DFT results

r2SCAN+rVV10 predicts that the calcium tin telluride CaSn$_{4}$Te$_{5}$ [P4/nmm] has a net magnetic moment of 0.0 μB per atom.
r2SCAN with the coupling to phonons gives Cs7Ag4 [C2/m] (spin-orbit: if heavy) (remark: relaxed again to a volume 9% larger than its try's) a Sommerfeld coefficient γ in r2SCAN, with any correction for spin-orbit coupling of 21.50 mJ/(mol K²).
r2SCAN meta-GGA predicts that NbAu$_{4}$ intermetallic [I4/m] has a volume of 17 Å³ per atom.
r2SCAN meta-GGA predicts that the cobalt nickel silicide Co$_{2}$Ni$_{5}$Si$_{14}$ [C2/m] has a bulk modulus of 181 GPa.
r2SCAN, for the best-conducting or the mean polarisation gives Ti7O9N2 [C2/m] (wavelength: 555, thickness: 200) an energy of the lowest plasmon for the best-conducting or the mean polarisation of 2.00 eV.
a photodiode's simulation (drift-diffusion, with HSE06's gap and AMSET on r2SCAN's bands) gives the magnesium aluminum sulfide MgAl$_{2}$S$_{4}$ [I$\bar{4}$] (wavelength: 248, thickness: 2000, diameter: 50, bias: 3, gap: HSE06, bands: semilocal) a photodiode bandwidth of 3.74 GHz, a quantum efficiency at 248 nm of 99 %, a bandwidth-efficiency product of 3.71 GHz and a saturation current density of 172.8 A/cm².
HSE06 hybrid DFT predicts that Si$_{5}$C$_{6}$ [R$\bar{3}$c] (temperature: 300) has a lattice thermal conductivity along c at 300 K by the Boltzmann equation in HSE06 of 154.10 W/(m K).
r2SCAN+rVV10 predicts that InGeTe [R$\bar{3}$m] has a shear modulus of 19 GPa and a Young's modulus of 46 GPa.
DD-r2SCANH gives AlC$_{2}$P [Pmc2$_{1}$] an excess of the least direct gap over the band gap by DD-r2SCANH of 0.54 eV.
Boltzmann equation in r2SCAN+U gives the sodium iron platinum oxide NaFePtO$_{4}$ [P2/m] (temperature: 300) (remark: without scattering by spins) a mean lattice thermal conductivity at 300 K by the Boltzmann equation in r2SCAN+U of 12.17 W/(m K), a lattice thermal conductivity in r2SCAN+U at 300 K in the worst direction of 2.35 W/(m K) and a ratio of the lattice thermal conductivity in r2SCAN+U at 300 K in the best direction to that in the worst of 9.9.
r2SCAN+rVV10 predicts that the (0001) surface of NF3 [R3m] has a surface energy of 0.1 J/m².
r2SCAN meta-GGA predicts that the palladium gallium arsenide Pd$_{5}$GaAs [P4/mmm] has a net magnetic moment of 0.0 μB per atom.
r2SCAN meta-GGA gives LiRu$_{2}$Ir$_{2}$Pd intermetallic [P4/mmm] a bulk modulus of 126 GPa.
r2SCAN meta-GGA gives LaSb2O [Pmn21] a ratio of the second-greatest to the greatest of the three principal plasma energies of 0.95, a share of sunlight that a flat surface absorbs of 38 %, a transmittance of daylight through a film 10 nm thick of 30 %, a plasmonic quality −ε1/ε2 at 633 nm of 0.41, a reflectance at 633 nm of 67 % and a contrast of the reflectance between polarisations at 633 nm of 33 points.
HSE06 hybrid DFT gives the zinc aluminum telluride ZnAl$_{2}$Te$_{4}$ [Pc] a volume of 31 Å³ per atom.
r2SCAN meta-GGA gives TiNiP [Pnma] a shear modulus of 106 GPa and a Young's modulus of 271 GPa.